orthorhombic Au2GeS3 [Cmc21] was studied in HSE06 hybrid DFT, where its calculated minimum direct band gap equals 1.78 eV. Within vdW-DF-cx, Tl2Sn2Te3 [R-3m] is found to have a calculated minimum direct band gap of 0.12 eV. rhombohedral KC4N3 [R32] was studied in HSE06+D3, where its calculated minimum direct band gap equals 5.22 eV, its D_calc equals 1.44 g/cm3 and its energy above the lowest-energy combination of other phases equals 352 meV/atom. Within HSE06 hybrid DFT, delafossite CuBO2 is found to have a calculated minimum direct band gap of 3.30 eV.